Simulation summary

Compound  Symmetry  Functional  Electrons per atom (filled shells, Ni 3d)  Band centre from the Fermi level (filled shells, Ni 3d) [eV]  Electrons per atom (filled shells, Pt 5d)  Band centre from the Fermi level (filled shells, Pt 5d) [eV]
CaNiPt intermetallic  Imma  r²SCAN  9.0  -1.51  9.2  -3.58